Simulation summary

amorphous SiO2 surface with 4.1 OH groups per nm², band of the rock of CH2 bonded to two C (mixed with the rock of CH2 bonded to C and N; the higher in wavenumber of 2 such; 2 modes per cell) at the reacting site after the step O-H* + SiMe3(NC4H8) → O-SiMe2(NC4H8)* + CH4, 1.5 nm² supercell
functional: r²SCAN+rVV10
remark: such values missed their lab check in r2SCAN+rVV10; one small patch, and a learned potential made the glass; the product may have lower forms
intensity-weighted mean harmonic frequency: 857 cm⁻¹